{"compound": "Ni-Cu-Sn compound Ni2CuSn", "space_group": "I4/mmm", "system": "+2% biaxial strain in (001), no Poisson relaxation", "method": "PET-MAD-S 1.6 (machine-learned potential)", "remark": "without LO-TO splitting", "ω_max(Γ) [cm⁻¹]": 218}